With G0W0@r2SCAN (with r2SCAN's spin-orbit coupling added), we obtain for LiAlGeSiN4 (Pc) a computed E_g,dir − E_g (G0W0+SOC) of 0.30 eV.